CHCCHCHCCHO adsorbed on W(110)
functional: rev-vdW-DF2
d(C_ads–W_surf), shortest: 2.15 Å
d(O_ads–W_surf), shortest: 2.12 Å
maximum C-C bond length within the adsorbate: 1.47 Å
intra-adsorbate C–O bond length: 1.40 Å

CHNH on Si-terminated tetragonal WSi₂(112)
functional: rev-vdW-DF2
d(C_ads–W_surf), shortest: 2.16 Å
d(C_ads–Si_surf), shortest: 2.36 Å
d(N_ads–Si_surf), shortest: 1.79 Å
intra-adsorbate C–H bond length: 1.11 Å
intra-adsorbate C–N bond length: 1.34 Å
intra-adsorbate N–H bond length: 1.02 Å